{"compound": "TiB2", "space_group": "P6/mmm", "system": "solute Au atoms, chemical-potential range limited by precipitation of the pure elements or by vacancies forming spontaneously, without other compounds as competing phases", "method": "r2SCAN meta-GGA", "remark": "this method missed its lab check; may not be converged with the cell's size; this route is in doubt", "equilibrium activation energy of diffusion by Ti vacancies, from its most stable site (Ti-rich) [eV]": 12.47, "equilibrium activation energy of diffusion by Ti vacancies, from its most stable site (B-rich) [eV]": 6.52}
{"compound": "TiSi2", "space_group": "Cmcm", "system": "dissolved Pd, rich limits set by the pure elements or spontaneous vacancies, ignoring other compounds", "method": "PBEsol on r2SCAN geometries", "remark": "the same calculation in r2SCAN missed its lab check", "equilibrium activation energy of diffusion by Ti vacancies, from its most stable site (Ti-rich) [eV]": 10.83, "equilibrium activation energy of diffusion by Si vacancies, from its most stable site (Ti-rich) [eV]": 1.48, "equilibrium activation energy of diffusion by Ti vacancies, from its most stable site (Si-rich) [eV]": 5.79, "equilibrium activation energy of diffusion by Si vacancies, from its most stable site (Si-rich) [eV]": 2.49}
{"compound": "RuTi", "space_group": "Pm-3m", "system": "solute Zr atoms, chemical-potential range limited by precipitation of the pure elements or by vacancies forming spontaneously, without other compounds as competing phases", "method": "r2SCAN meta-GGA", "remark": "this method missed its lab check; this route is in doubt", "equilibrium activation energy of diffusion by Ti vacancies, from its most stable site (Ru-rich) [eV]": 4.62, "equilibrium activation energy of diffusion by Ti vacancies, from its most stable site (Ti-rich) [eV]": 6.31}